Computed values

Compound; Space group; System; Method; Result
ZnWO4 (zinc tungstate); C2/c; two-dimensional (2D) nanosheet, 2-layer-thick film; GGA-PBE; ionization energy 7.59 eV
MgBe3O4; P3m1; -; SevenNet-l3i5 (machine-learned potential); volume 8.2 Å³/atom